Calculated properties

Task: estimate the DFT (PBE) result for the (010) facet of orthorhombic CoNiGe$_{2}$ (Pmn2$_{1}$, No. 31) (16.0 Å film).
Answer: mean nearest-neighbour distance 2.355 angstrom, vertical distance between the film's topmost and bottommost nuclei 15.20 angstrom and shortest interatomic distance d$_{min}$ 2.331 angstrom

Task: estimate the rev-vdW-DF2 result for a freestanding sheet of hexagonal boron monoarsenide (P6$_{3}$/mmc, No. 194) (3 layers).
Answer: mean nearest-neighbour distance 1.956 angstrom, out-of-plane distance between the outermost atoms 7.399 angstrom and average spacing between adjacent layers 3.697 angstrom

Q: What does DFT (PBEsol) give for the (11-20) surface of VNbC2 (P-6m2) (4.5 Å film)?
A: The mean nearest-neighbour distance is 1.872 angstrom, the vertical distance between the film's topmost and bottommost nuclei is 3.331 angstrom and the shortest interatomic distance d$_{min}$ is 1.493 angstrom.

Task: estimate the DFT (PBEsol) result for the (11$\bar{2}$0) facet of hexagonal GdZnSi (P$\bar{6}$m2, No. 187) (6.1 Å film).
Answer: mean nearest-neighbour distance 2.575 angstrom, vertical distance between the film's topmost and bottommost nuclei 4.226 angstrom and shortest interatomic distance d$_{min}$ 2.356 angstrom

Q: What does DFT (PBEsol) give for the (110) surface of zinc-blende InAs (F-43m) (4.3 Å film)?
A: The mean nearest-neighbour distance is 2.587 angstrom, the vertical distance between the film's topmost and bottommost nuclei is 2.718 angstrom and the shortest interatomic distance d$_{min}$ is 2.587 angstrom.

Q: What does DFT (PBE) give for the (110) surface of W4Mo (C2/m) (4.2 Å film)?
A: The mean nearest-neighbour distance is 2.502 angstrom, the vertical distance between the film's topmost and bottommost nuclei is 2.918 angstrom and the shortest interatomic distance d$_{min}$ is 2.465 angstrom.

Task: estimate the DFT (PBE) result for the (110) facet of cubic CoCuAl (F$\bar{4}$3m, No. 216) (3.9 Å film).
Answer: mean nearest-neighbour distance 2.395 angstrom, vertical distance between the film's topmost and bottommost nuclei 2.706 angstrom and shortest interatomic distance d$_{min}$ 2.373 angstrom

Q: What does DFT (r2SCAN) give for the (10-10) surface of wurtzite ZnO (P63mc) (8.4 Å film)?
A: The mean nearest-neighbour distance is 1.905 angstrom, the vertical distance between the film's topmost and bottommost nuclei is 6.549 angstrom and the shortest interatomic distance d$_{min}$ is 1.851 angstrom.

Task: estimate the DFT (PBE) result for the (010) facet of monoclinic Ge$_{2}$STe (Cm, No. 8) (4.0 Å film).
Answer: mean nearest-neighbour distance 2.533 angstrom, vertical distance between the film's topmost and bottommost nuclei 2.122 angstrom and shortest interatomic distance d$_{min}$ 2.439 angstrom

Q: What does DFT (PBE) give for the (100) facet of tetragonal platinum dibismuthide (I4/mmm, No. 139) (5.1 Å film)?
A: The mean nearest-neighbour distance is 2.890 angstrom, the vertical distance between the film's topmost and bottommost nuclei is 3.004 angstrom and the shortest interatomic distance d$_{min}$ is 2.836 angstrom.

Q: What does DFT (PBE) give for the (001) facet of cubic palladium diselenide (9.3 Å film)?
A: The mean nearest-neighbour distance is 2.474 angstrom, the vertical distance between the film's topmost and bottommost nuclei is 7.872 angstrom and the shortest interatomic distance d$_{min}$ is 2.403 angstrom.

Q: What does DFT (PBE) give for the (001) facet of rock salt niobium(IV) carbide (Fm$\bar{3}$m, No. 225) (13.4 Å film)?
A: The mean nearest-neighbour distance is 2.181 angstrom, the vertical distance between the film's topmost and bottommost nuclei is 11.28 angstrom and the shortest interatomic distance d$_{min}$ is 2.073 angstrom.

Q: What does DFT-LDA give for the (010) facet of orthorhombic nickel monogermanide (Pnma, No. 62) (3.4 Å film)?
A: The mean nearest-neighbour distance is 2.326 angstrom, the vertical distance between the film's topmost and bottommost nuclei is 2.598 angstrom and the shortest interatomic distance d$_{min}$ is 2.326 angstrom.

Task: estimate the DFT (PBEsol) result for the (010) facet of orthorhombic CoMnP$_{2}$ (Pmn2$_{1}$, No. 31) (5.1 Å film) (remark: doubtful).
Answer: mean nearest-neighbour distance 2.203 angstrom, vertical distance between the film's topmost and bottommost nuclei 4.311 angstrom and shortest interatomic distance d$_{min}$ 2.196 angstrom

Task: estimate the DFT (PBE) result for the (10$\bar{1}$0) facet of NiAs-type nickel bismuthide (3.6 Å film).
Answer: mean nearest-neighbour distance 2.652 angstrom, vertical distance between the film's topmost and bottommost nuclei 2.105 angstrom and shortest interatomic distance d$_{min}$ 2.622 angstrom

Q: What does rev-vdW-DF2 give for a freestanding sheet of orthorhombic Ge$_{2}$TeSe (Pmc2$_{1}$, No. 26) (1 layer)?
A: The mean nearest-neighbour distance is 2.625 angstrom, the out-of-plane distance between the outermost atoms is 2.819 angstrom, the unit-cell parameter a is 4.086 angstrom and the lattice constant b is 4.352 angstrom.

Task: estimate the DFT (r2SCAN) result for the (100) facet of orthorhombic InAl$_{2}$Sb$_{3}$ (Imm2, No. 44) (6.7 Å film).
Answer: mean nearest-neighbour distance 2.693 angstrom, vertical distance between the film's topmost and bottommost nuclei 5.113 angstrom and shortest interatomic distance d$_{min}$ 2.647 angstrom

Task: estimate the DFT (PBEsol) result for the (010) facet of beta-tungsten diphosphide (5.6 Å film).
Answer: mean nearest-neighbour distance 2.302 angstrom, vertical distance between the film's topmost and bottommost nuclei 4.583 angstrom and shortest interatomic distance d$_{min}$ 2.224 angstrom

Task: estimate the DFT-LDA result for the (11$\bar{2}$0) facet of rhombohedral Ge$_{2}$SiC (R3m, No. 160) (3.5 Å film).
Answer: mean nearest-neighbour distance 1.939 angstrom, vertical distance between the film's topmost and bottommost nuclei 2.877 angstrom and shortest interatomic distance d$_{min}$ 1.795 angstrom

Q: What does DFT (r2SCAN) give for the (100) facet of tetragonal NiAgCu$_{2}$ (I$\bar{4}$m2, No. 119) (3.7 Å film)?
A: The mean nearest-neighbour distance is 2.467 angstrom, the vertical distance between the film's topmost and bottommost nuclei is 2.619 angstrom and the shortest interatomic distance d$_{min}$ is 2.415 angstrom.

Task: estimate the DFT (r2SCAN) result for the (111) surface of antifluorite Mg2Ge (Fm-3m) (11.0 Å film).
Answer: mean nearest-neighbour distance 2.716 angstrom, vertical distance between the film's topmost and bottommost nuclei 8.812 angstrom and shortest interatomic distance d$_{min}$ 2.679 angstrom

Task: estimate the DFT (PBEsol) result for the (11-20) surface of TiTaSi2 (P-6m2) (4.4 Å film).
Answer: mean nearest-neighbour distance 2.554 angstrom, vertical distance between the film's topmost and bottommost nuclei 2.582 angstrom and shortest interatomic distance d$_{min}$ 2.516 angstrom

Q: What does DFT (PBE) give for the (100) surface of GeSiO4 (P-421m) (6.5 Å film)?
A: The mean nearest-neighbour distance is 1.773 angstrom, the vertical distance between the film's topmost and bottommost nuclei is 6.260 angstrom and the shortest interatomic distance d$_{min}$ is 1.712 angstrom.

Task: estimate the DFT-LDA result for the (001) facet of tetragonal PdCu$_{3}$As$_{2}$ (P$\bar{4}$m2, No. 115) (11.8 Å film).
Answer: mean nearest-neighbour distance 2.509 angstrom, vertical distance between the film's topmost and bottommost nuclei 9.583 angstrom and shortest interatomic distance d$_{min}$ 2.383 angstrom

Task: estimate the DFT (PBEsol) result for the (10$\bar{1}$0) facet of hexagonal gold monosulfide (P6$_{3}$mc, No. 186) (6.6 Å film).
Answer: mean nearest-neighbour distance 2.353 angstrom, vertical distance between the film's topmost and bottommost nuclei 4.924 angstrom and shortest interatomic distance d$_{min}$ 2.312 angstrom

Q: What does DFT (PBE) give for the (110) facet of B2 muriate of potash (Pm$\bar{3}$m, No. 221) (13.6 Å film)?
A: The mean nearest-neighbour distance is 3.285 angstrom, the vertical distance between the film's topmost and bottommost nuclei is 10.86 angstrom and the shortest interatomic distance d$_{min}$ is 3.255 angstrom.

Task: estimate the DFT (PBEsol) result for the (110) facet of tetragonal RuNiAl$_{2}$ (P4/mmm, No. 123) (10.5 Å film).
Answer: mean nearest-neighbour distance 2.492 angstrom, vertical distance between the film's topmost and bottommost nuclei 8.450 angstrom and shortest interatomic distance d$_{min}$ 2.421 angstrom

Q: What does DFT (PBE) give for a (100)-oriented film of AgAl$_{3}$ (about 10 Å thick ({111} on the underlying cubic axes), with Mg for the outermost Al)?
A: The mean nearest-neighbour distance is 2.788 angstrom, the out-of-plane distance between the outermost atoms is 7.556 angstrom and the d$_{NN}$ between a substituted site and the rest of the film is 2.793 angstrom.

Q: What does DFT (PBEsol) give for the (001) facet of tetragonal lithium iron dioxide (I4$_{1}$/amd, No. 141) (8.1 Å film)?
A: The mean nearest-neighbour distance is 1.982 angstrom, the vertical distance between the film's topmost and bottommost nuclei is 6.393 angstrom and the shortest interatomic distance d$_{min}$ is 1.968 angstrom.

Q: What does DFT (PBE) give for the (110) facet of chalcopyrite copper aluminium ditelluride (8.6 Å film)?
A: The mean nearest-neighbour distance is 2.571 angstrom, the vertical distance between the film's topmost and bottommost nuclei is 7.262 angstrom and the shortest interatomic distance d$_{min}$ is 2.524 angstrom.

Task: estimate the DFT (PBEsol) result for the (010) facet of orthorhombic TiNbO$_{4}$ (Cmmm, No. 65) (10.1 Å film).
Answer: mean nearest-neighbour distance 1.930 angstrom, vertical distance between the film's topmost and bottommost nuclei 9.308 angstrom and shortest interatomic distance d$_{min}$ 1.825 angstrom

Q: What does r2SCAN+D3(BJ) give for a freestanding sheet of monoclinic Hf$_{3}$ZrSe$_{8}$ (C2/m, No. 12) (2 layers)?
A: The mean nearest-neighbour distance is 2.665 angstrom, the out-of-plane distance between the outermost atoms is 9.329 angstrom and the average spacing between adjacent layers is 6.212 angstrom.